DFT results

LaZrRh [I4/mmm], (0 0 1) surface by r²SCAN+rVV10 → γ$_{surf}$ 0.96 J m⁻²
Hf$_{3}$SiN$_{2}$ [P6$_{3}$/mmc] by r²SCAN → crystallographic density D$_{x}$ 12.00 g/cm³, ΔE vs. competing phases 149 meV per atom, E$_{coh}$ per atom 7.03 eV atom⁻¹, density of states at the Fermi level 0.27 per eV per atom